* Ga2Al4N3As3 (Cm): DFT (LDA) (remark: doubtful: it includes the strain energy of another functional's geometry) ΔE_f -0.57 eV/atom
* LaYGeSe (R3m): DFT (LDA) ΔE_f -1.46 eV/atom
* CsKSe (P42/mmc): SG4 elastic stiffness constant C13 8.72 GPa, elastic stiffness constant C33 25.21 GPa, elastic stiffness constant C44 3.27 GPa, Poisson's ratio (Hill) 0.340, longitudinal wave velocity of the polycrystalline aggregate 2.581 km s⁻¹, polycrystalline transverse sound velocity 1.272 km s⁻¹
* Y2CoRu3P4 (C222): hybrid DFT (HSE06) ΔE_f -1.15 eV/atom